A Ni_Zr center in monoclinic ZrO2 (#14) (charge -1, spin 1/2, about C1 symmetry, nucleus: Zr with 7 O at 2.05 to 2.30 Å, 3.8 Å from the atom with the most spin) was studied in DD-PBE0 on HSE06 geometries (remark: not checked against measurements), where its e²qQ/h (⁹¹Zr) equals -27.9 MHz. Within r²SCAN on HSE06 geometries, the (W_Hf + Al_Zr) complex in ordered Hf0.5Zr0.5O2 (#7) (polar orthorhombic phase, Hf and Zr in alternate (001) planes, charge +2, spin 1/2, about C1 symmetry, nucleus: Zr with 7 O at 2.06 to 2.30 Å, 3.64 Å from the atom with the most spin) is found to have an e²qQ/h (⁹¹Zr) of -17.1 MHz and a Voronoi spin population of the atom of -0.001 electrons.